Simulation summary

Q: What does DFT (PBEsol) give for Ni<sub>2</sub>Pd<sub>3</sub>PtFe<sub>2</sub> (Pmm2)?
A: The density of states within about 0.2 eV of the Fermi level is 0.857 states/eV per atom, the spin polarisation near the Fermi level is -57.79 % and the largest spin moment on one atom is 3.122 μB.